Calculated properties

We ran G0W0 from r2SCAN on SnGeO₄ (P2₁/c) and found that its computed difference between the direct and fundamental G0W0 band gaps without excitonic effects is 0.00 eV.